First-principles data

Within r²SCAN, AcPdGe$_2$ (013) (space group Immm, No. 71) is found to have a surface formation energy of 0.93 J/m².